Simulation summary

formula & case & method & remark & standard free energy change ΔG° at 25 °C [kJ mol⁻¹] \\
\hline
aqueous conversion of [Hg(C2H3O2)2(H2O)2] (distorted seesaw, singlet, ligand bound by 2 carboxyl O) to [Hg(C2H3O2)2] (linear, singlet, ligand bound by 2 carboxyl O) & balanced by liquid water; ligand, in any protonation state: acetate & LC-ωPBE-D3(BJ)/SMD//B3LYP-D4 with no outer waters & not checked against measurements & -16.6 \\